Computed values

When the aqueous half-reaction [TiOCl(H2O)4]⁺ + e⁻ ⇌ [TiCl(OH)2(H2O)3] is calculated with ωB97M-V/SMD//B3LYP-D4 with 12 explicit outer waters (remark: the method's mean absolute error on like measurements is 0.19 V), the E°_red (vs. SHE) is -0.26 V.
When the [TiCl(OH)₄]⁻ + H₂O + H⁺ + e⁻ ⇌ [TiCl(OH)₃(H₂O)₂]⁻ couple in water is calculated with ωB97M-V/SMD//B3LYP-D4 with no outer waters (remark: this method missed its lab check; the method's mean absolute error on like measurements is 0.49 V), the E°_red (vs. SHE) is -0.56 V.
We ran r2SCAN-D4/SMD//B3LYP-D4 with 12 explicit outer waters on aqueous [GeF₂(OH)₂(H₂O)₂] + 2 H⁺ + 2 e⁻ ⇌ [GeF₂(H₂O)] + 3 H₂O (remark: the method's mean absolute error on like measurements is 0.30 V) and found that its E°_red (vs. SHE) is -0.25 V.
When the single-electron reduction of neutral [Cu(C₄H₄O₅)(H₂O)₅] to [Cu(C₄H₄O₅)(H₂O)₃]⁻ with dissociation of 2 H₂O (aq) (ligand, in any protonation state: L-malate) is calculated with r2SCAN-D4/SMD//B3LYP-D4 with no outer waters and a literature proton hydration energy (remark: the same calculation in ωB97M-V/SMD missed its lab check; the method's mean absolute error on like measurements is 0.26 V), the E°_red (vs. SHE) is -0.13 V.
When the aqueous-phase cathodic half-reaction [TiOF(H₂O)₄]⁺ + H⁺ + e⁻ → [TiF(OH)(H₂O)₄]⁺ is calculated with LC-ωPBE-D3(BJ)/SMD//B3LYP-D4 with no outer waters (remark: the same calculation in ωB97M-V/SMD missed its lab check; the method's mean absolute error on like measurements is 0.44 V), the E°_red (vs. SHE) is 0.18 V.
We ran PBE0-D3(BJ)/SMD//B3LYP-D4 with no outer waters and a literature proton hydration energy on the aqueous half-reaction [Ni(HO2)(H2O)5]²⁺ + e⁻ ⇌ [Ni(HO2)(H2O)5]⁺ (ligand, in any protonation state: peroxide) (remark: the same calculation in ωB97M-V/SMD missed its lab check; the method's mean absolute error on like measurements is 0.38 V; a ligand is largely a radical, so the oxidation state is only formal) and found that its E°_red (vs. SHE) is 0.89 V.
We ran ωB97M-V/C-PCM//B3LYP-D4 with no outer waters and a literature proton hydration energy on the single-electron reduction [WOF₃(OH)(H₂O)] → [WOF₃(OH)(H₂O)]⁻ in aqueous solution (remark: the same calculation in ωB97M-V/SMD missed its lab check) and found that its E°_red (vs. SHE) is -0.06 V.
We ran PBE0-D3(BJ)/SMD//B3LYP-D4 with no outer waters and a literature proton hydration energy on the single-electron reduction of neutral [Cu(C₄H₄O₄)(H₂O)₅] to [Cu(C₄H₄O₄)(H₂O)]⁻ with dissociation of 4 H₂O (aq) (ligand, in any protonation state: succinate) (remark: the same calculation in ωB97M-V/SMD missed its lab check; the method's mean absolute error on like measurements is 0.38 V) and found that its E°_red (vs. SHE) is 0.18 V.